Computed values

bare InP(110), surface In atom (bonded to 3 P, and to F of the adsorbate; 0.3 Å below the adsorbate-free surface's top heavy atom) beside reacted ClF3 (split into Cl (on In and P), 2 × F (on In) and F (on P)), coverage 0.68 per nm² by HSE06 ΔSCF on r2SCAN+rVV10 geometries (remark: its lab check passed, but had no case like this; other products may be lower) -> core-level In 3d5/2 binding-energy shift (relative to the substrate's own line) 0.18 eV
Ir(111), with a quarter layer of O in fcc hollows (2×2), In atom (bonded to 3 Cl, and to 3 Ir of the surface) of intact adsorbed InCl3, coverage 0.98 per nm² by PBEsol ΔSCF on r2SCAN+rVV10 geometries (remark: not checked against measurements; partly dissociated, with a bond stretched by over 18%) -> core-level In 3d5/2 binding-energy shift (relative to In bonded to 3 Cl in gaseous InCl3, after adding the adsorbate-free surface's work function) -3.34 eV
bare amorphous Al2O3, In atom (in C2H6In; bonded to 2 C, and to 2 O of the surface) of reacted InMe3 (split into C2H6In (on O) and CH3 (on Al)), coverage 0.90 per nm² by PBEsol ΔSCF on r2SCAN+rVV10 geometries (remark: not checked against measurements; one small patch, and a learned potential made the glass; other products may be lower) -> core-level In 3d5/2 binding-energy shift (relative to In bonded to 3 C in gaseous InMe3) -0.14 eV
OH/H-terminated GaAs(110) (one OH on each top-layer Ga, one H on each top-layer As), In atom (in C2H6In; bonded to 2 C, and to 2 O of the surface) of the adsorbed product of the step O-H* + InMe3 → O-InMe2* + CH4, surface coverage 0.74 nm⁻² by r2SCAN ΔSCF on r2SCAN+rVV10 geometries (remark: not checked against measurements; the surface is metastable, as it has a lower form; the product may have lower forms) -> core-level In 3d5/2 binding-energy shift (relative to In bonded to 3 C in gaseous InMe3) -1.65 eV, initial-state part of the In 3d5/2 shift (relative to In bonded to 3 C in gaseous InMe3) -0.24 eV, final-state (screening) part of the In 3d5/2 shift (relative to In bonded to 3 C in gaseous InMe3) -1.41 eV